Computed values

rev-vdW-DF2 run on subsurface interstitial O under the Al-terminated γ-TiAl(110) surface, indices of the four-atom cell, the most weakly bound atom of an adsorbed layer of 4.4 O atoms/nm² (3 per cell), with the others left on the surface, most stable site 2.15 to 5 Å deep (remark: this method missed its lab check on pure metals) finished: energy relative to O on the surface = 0.56 eV